Calculated properties

TaNb$_3$Si$_3$Ge (Pm), +1.2% uniaxial strain along [001] / r²SCAN / lattice constant a: 5.014 Å / lattice constant b: 3.369 Å / lattice constant c: 7.734 Å / density: 7.835 g/cm³ / mean distance to the nearest neighbour: 2.587 Å / shortest distance from Ta to its first shell of neighbours: 2.603 Å
indium gallium aluminum nitride (InGa$_2$Al$_3$N$_6$) (Cm) / PBE / lattice constant a: 11.92 Å / lattice constant b: 3.221 Å / lattice constant c: 7.659 Å / density: 4.900 g/cm³ / mean distance to the nearest neighbour: 1.929 Å / β of the conventional cell: 105.0 °
indium gallium aluminum arsenide (InGa$_3$AlAs$_5$) (Imm2), Imm2 order with 20% unlike pairs / PBEsol / lattice constant a: 4.062 Å / lattice constant b: 4.065 Å / lattice constant c: 28.81 Å / density: 5.066 g/cm³ / mean distance to the nearest neighbour: 2.476 Å
SnSiGe2 (R3m), -1% biaxial strain in the (0001) plane / PBEsol / lattice constant a: 4.076 Å / lattice constant c: 40.67 Å / density: 4.972 g/cm³ / mean distance to the nearest neighbour: 2.468 Å / shortest distance from Si to its first shell of neighbours: 2.386 Å / longest distance from Si to its first shell of neighbours: 2.466 Å
WReS4 (P-6m2) / rev-vdW-DF2 / lattice constant a: 3.181 Å / lattice constant c: 12.21 Å / density: 7.736 g/cm³ / mean distance to the nearest neighbour: 2.411 Å
Ru2NiGe2Si (P3m1) / PBEsol / lattice constant a: 4.165 Å / lattice constant c: 5.170 Å / density: 9.281 g/cm³ / mean distance to the nearest neighbour: 2.499 Å / shortest distance from Ge to its first shell of neighbours: 2.481 Å / longest distance from Ge to its first shell of neighbours: 3.010 Å
Si5C7 (Cm), +0.5% biaxial strain in the (010) plane / r²SCAN / lattice constant a: 12.76 Å / lattice constant b: 2.768 Å / lattice constant c: 7.321 Å / density: 2.931 g/cm³ / mean distance to the nearest neighbour: 1.710 Å / shortest distance from Si to its first shell of neighbours: 1.785 Å
barium lead titanium oxide (Ba$_4$PbTi$_5$O$_{15}$) (P4/mmm) / r²SCAN / lattice constant a: 3.987 Å / lattice constant c: 19.92 Å / density: 6.480 g/cm³ / mean distance to the nearest neighbour: 2.153 Å / shortest distance from Ti to its first shell of neighbours: 1.948 Å / longest distance from Ti to its first shell of neighbours: 2.006 Å